First-principles data

Task: estimate the GW (G0W0 from r2SCAN) result for MgO₈S₂Zn (P2₁/c).
Answer: calculated least direct gap 8.56 eV, quasiparticle weight at valence top 0.81, quasiparticle weight at conduction bottom 0.86, calculated band gap with spin-orbit coupling 8.40 eV and calculated least direct gap with spin-orbit coupling 8.56 eV

Q: What does HSE06 hybrid DFT give for AsBaBeH (P4/nmm)?
A: The calculated least direct gap is 1.54 eV, the calculated band gap with spin-orbit coupling is 1.40 eV and the calculated least direct gap with spin-orbit coupling is 1.42 eV.

Q: What does HSE06 hybrid DFT give for O₆Pu₂Th (P3̄m1)?
A: The calculated least direct gap is 2.96 eV.

Q: What does r2SCAN+U give for Cl₆LiNa₂Ni (P1)?
A: The calculated least direct gap is 0.41 eV.

Task: estimate the HSE06 hybrid DFT result for MgNi₂O₃ (P3̄m1).
Answer: calculated least direct gap 5.13 eV

Q: What does HSE06 hybrid DFT give for Ac₂Cs₃S₆U (C2/m)?
A: The calculated least direct gap is 1.21 eV.

Q: What does HSE06 hybrid DFT give for Sr2CdBr6 (P-3)?
A: The calculated least direct gap is 3.90 eV, the calculated band gap with spin-orbit coupling is 3.77 eV and the calculated least direct gap with spin-orbit coupling is 3.77 eV.

Task: estimate the HSE06 hybrid DFT result for Ce₂HfN₅Ti (Cmc2₁).
Answer: calculated least direct gap 0.62 eV

Q: What does HSE06 hybrid DFT give for Be₂CsF₈Zn (R3̄)?
A: The calculated least direct gap is 0.57 eV.

Task: estimate the HSE06 hybrid DFT result for Ag₂BaS₃SnTe (P1).
Answer: calculated least direct gap 1.48 eV, calculated band gap with spin-orbit coupling 1.31 eV and calculated least direct gap with spin-orbit coupling 1.47 eV

Task: estimate the HSE06 hybrid DFT result for AtCs₃O₆Rb₂ (C2/m).
Answer: calculated least direct gap 2.61 eV, calculated band gap with spin-orbit coupling 2.65 eV and calculated least direct gap with spin-orbit coupling 2.65 eV

Task: estimate the r2SCAN+U result for Ba₂MnO₆Ti (R3̄m).
Answer: calculated least direct gap 1.97 eV

Q: What does HSE06 hybrid DFT give for F₄InNaZn (P2₁/m)?
A: The calculated least direct gap is 4.49 eV and the calculated band gap with spin-orbit coupling is 4.38 eV.

Task: estimate the HSE06 hybrid DFT result for AlLaO₆Te (P3̄1c).
Answer: calculated least direct gap 5.81 eV, calculated band gap with spin-orbit coupling 5.63 eV and calculated least direct gap with spin-orbit coupling 5.80 eV

Task: estimate the HSE06 hybrid DFT result for molybdenum triiodide (MoI₃) (P6₃/mcm).
Answer: calculated least direct gap 2.81 eV

Task: estimate the HSE06 hybrid DFT result for C₃₀H₂₈O₄S₄ (P1̄).
Answer: calculated least direct gap 3.94 eV and calculated band gap with spin-orbit coupling 3.91 eV